Computed values

Calculations on N on O's site with added H near the interface of amorphous HfO2 on amorphous InGaZn4O7 (6.7 Å into the amorphous InGaZn4O7 from interface 1) with HSE06 (remark: one site in one model; a metastable level; the glass itself may hold the carrier; the passivant doesn't stay bonded at the defect; this method missed its lab check) yield a (+1/0) charge transition level above the a-InGaZn₄O₇ VBM of 0.82 eV.
Calculations on near-interfacial H_i defect in an a-Al₂O₃/a-InGaZn₄O₇ stack (site in a-InGaZn₄O₇ at 6.9 Å from interface no. 2, bound to 1 O in the +1 state and to 1 In plus 1 Zn in the -1 state) with r2SCAN (remark: one site in one model; one charge is only metastable; the glass itself may hold the carrier; includes a wider rearrangement of the stack; the same calculation in HSE06 missed its lab check) yield a (+1/-1) charge transition level above the a-InGaZn₄O₇ VBM of 2.03 eV.